DFT results

With r2SCAN meta-GGA, we obtain for orthorhombic ordered Cd₀.₇₅Zn₀.₂₅O (No. 31) a density of 6.45 g/cm³, an energy above competing phases of 62 meV/atom and a cohesive energy of 3.30 eV/atom.